Calculated properties

Formula, Symmetry, System, Functional, Mean distance to the nearest neighbour [Å], Distance between the film's outermost nuclei [Å], Shortest distance between two atoms [Å]
HfNi2Si2, I4/mmm, "(100) facet, 3.8 Å thick layer", PBE, 2.333, 2.390, 2.240
galena (PbS), -, "(001) facet, 15.0 Å thick layer", PBE, 2.864, 11.82, 2.820
PtNiSi2, Pmn21, "(100) facet, 5.2 Å thick layer", PBE, 2.305, 3.351, 2.247
Hf3ZrTi2N6, C2/m, "(100) facet, 9.4 Å thick layer", r²SCAN, 2.135, 7.818, 2.076
GeSiO4, C2221, "(110) facet, 10.2 Å thick layer", PBE, 1.667, 6.912, 1.631
neighborite (NaMgF3), -, "(001) facet, 8.0 Å thick layer", r²SCAN, 2.007, 7.123, 1.886
AuCuIn, Cmcm, "(001) facet, 4.5 Å thick layer", PBE, 2.725, 2.645, 2.622
AlAs, -, "(110) facet, 4.0 Å thick layer", r²SCAN, 2.383, 2.426, 2.383